Calculated properties

At the ωB97M-V//ωB97X-D3(BJ) level, the gas-phase dissociative electron attachment e⁻ + NiF(dmamp) → Ni(dmamp)⁻ + F (dmamp: 1-dimethylamino-2-methyl-2-propoxo) (remark: not checked against measurements; a ground state's spin is unsure) shows a thermochemical threshold E_th(0 K) of 5.03 eV.
At the ωB97M-V//ωB97X-D3(BJ) level, the gas-phase dissociative ionization e⁻ + HfPhCl3 → HfCl3 + Ph⁺ + 2 e⁻ (remark: not checked against measurements) shows a thermochemical threshold E_th(0 K) of 11.94 eV.
According to r2SCAN-D4//ωB97X-D3(BJ), the gas-phase dissociative ionization e⁻ + MoO2Me → MoO2⁺ + CH3 + 2 e⁻ (remark: not checked against measurements) has a thermochemical threshold E_th(0 K) of 11.55 eV.
At the PBE0-D3(BJ)//ωB97X-D3(BJ) level, the gas-phase dissociative ionization e⁻ + ZrF4(NCMe) → ZrF3(NCMe) + F⁺ + 2 e⁻ (NCMe: acetonitrile) (remark: not checked against measurements) shows a thermochemical threshold E_th(0 K) of 23.98 eV.
At the CCSD(T)//ωB97X-D3(BJ) level, the gas-phase ion-pair formation e⁻ + InMe2(OH2) → InMe2⁻ + H2O⁺ + e⁻ (remark: not checked against measurements) shows a thermochemical threshold E_th(0 K) of 11.51 eV.
According to CCSD(T)//ωB97X-D3(BJ), the gas-phase electron-impact dissociative ionization e + TeBr2 → TeBr⁺ + Br + 2e (remark: not checked against measurements) has a thermochemical threshold E_th(0 K) of 10.67 eV.
According to PBE0-D3(BJ)//ωB97X-D3(BJ), the ionizing electron–NbO(OH)3 collision in the gas phase that yields the NbO(OH)2 cation, a neutral OH fragment and 2 free electrons (remark: not checked against measurements) has a thermochemical threshold E_th(0 K) of 12.62 eV.
According to CCSD(T)//ωB97X-D3(BJ), the ionizing electron–GaCl2(OH) collision in the gas phase that yields the GaCl2 cation, a neutral OH fragment and 2 free electrons (remark: not checked against measurements) has a thermochemical threshold E_th(0 K) of 12.47 eV.
According to ωB97M-V//ωB97X-D3(BJ), the electron-attachment-induced fragmentation of vapor-phase MoOF4 into MoOF3⁻ and neutral F (remark: not checked against measurements) has a thermochemical threshold E_th(0 K) of 1.87 eV.
At the PBE0-D3(BJ)//ωB97X-D3(BJ) level, the gas-phase dissociative electron attachment e⁻ + AlH2(nPr) → AlH(nPr)⁻ + H (remark: not checked against measurements) shows a thermochemical threshold E_th(0 K) of 2.46 eV.
At the ωB97M-V//ωB97X-D3(BJ) level, the gas-phase ion-pair formation e⁻ + BMe2(OiPr) → BMe2⁺ + OiPr⁻ + e⁻ (remark: not checked against measurements) shows a thermochemical threshold E_th(0 K) of 10.08 eV.
According to PBE0-D3(BJ)//ωB97X-D3(BJ), the process e⁻ + WCl4(NH2) → WCl4⁻ + NH2 (DEA, gas phase) (remark: not checked against measurements) has a thermochemical threshold E_th(0 K) of 0.96 eV.
At the PBE0-D3(BJ)//ωB97X-D3(BJ) level, the gas-phase dissociative electron attachment e⁻ + GeCl2(py) → GeCl(py)⁻ + Cl (py: pyridine) (remark: not checked against measurements) shows a thermochemical threshold E_th(0 K) of 3.02 eV.
At the B2GP-PLYP-D3(BJ)//ωB97X-D3(BJ) level, the gas-phase dissociative ionization e⁻ + SnCl2(SMe2) → SnCl2 + Me2S⁺ + 2 e⁻ (remark: not checked against measurements) shows a thermochemical threshold E_th(0 K) of 9.44 eV.
At the B2GP-PLYP-D3(BJ)//ωB97X-D3(BJ) level, the gas-phase dissociative ionization e⁻ + ZrCpCl3 → ZrCpCl2 + Cl⁺ + 2 e⁻ (remark: not checked against measurements) shows a thermochemical threshold E_th(0 K) of 17.68 eV.
At the ωB97M-V//ωB97X-D3(BJ) level, the gas-phase dissociative electron attachment e⁻ + RhOCl2 → RhOCl⁻ + Cl (remark: not checked against measurements) shows a thermochemical threshold E_th(0 K) of -0.39 eV.
According to PBE0-D3(BJ)//ωB97X-D3(BJ), the gas-phase dissociative ionization e⁻ + PdCp(allyl) → PdCp + allyl⁺ + 2 e⁻ (remark: not checked against measurements; a structure keeps a stray imaginary mode) has a thermochemical threshold E_th(0 K) of 11.11 eV.
According to CCSD(T)//ωB97X-D3(BJ), dissociative electron ionisation of isolated SiH(OH)2 (products: SiH(OH), OH⁺, 2 e⁻) (remark: not checked against measurements) has a thermochemical threshold E_th(0 K) of 16.85 eV.
At the ωB97M-V//ωB97X-D3(BJ) level, the gas-phase dissociative ionization e⁻ + Ga(CH2SiMe3)Cl2 → Ga(CH2SiMe3)Cl⁺ + Cl + 2 e⁻ (remark: not checked against measurements) shows a thermochemical threshold E_th(0 K) of 10.94 eV.
According to PBE0-D3(BJ)//ωB97X-D3(BJ), the gas-phase dissociative ionization e⁻ + RhCp(CO)(NCMe) → Rh(CO)(NCMe)⁺ + Cp + 2 e⁻ (NCMe: acetonitrile) (remark: not checked against measurements; a ground state's spin is unsure) has a thermochemical threshold E_th(0 K) of 9.59 eV.
At the B2GP-PLYP-D3(BJ)//ωB97X-D3(BJ) level, the I⁻ + SnClI⁺ ion-pair channel of gas-phase SnClI2 under electron impact (remark: not checked against measurements) shows a thermochemical threshold E_th(0 K) of 7.17 eV.
According to r2SCAN-D4//ωB97X-D3(BJ), the gas-phase dissociative electron attachment e⁻ + CoCp(N2) → Co(N2) + Cp⁻ (remark: not checked against measurements; a ground state's spin is unsure) has a thermochemical threshold E_th(0 K) of 2.12 eV.
At the PBE0-D3(BJ)//ωB97X-D3(BJ) level, the gas-phase dissociative ionization e⁻ + Ni(OMe)2 → Ni(OMe)⁺ + OCH3 + 2 e⁻ (remark: not checked against measurements) shows a thermochemical threshold E_th(0 K) of 11.35 eV.
At the PBE0-D3(BJ)//ωB97X-D3(BJ) level, the gas-phase dissociative ionization e⁻ + AlMe2(NHtBu) → AlMe2⁺ + NHtBu + 2 e⁻ (remark: not checked against measurements) shows a thermochemical threshold E_th(0 K) of 10.35 eV.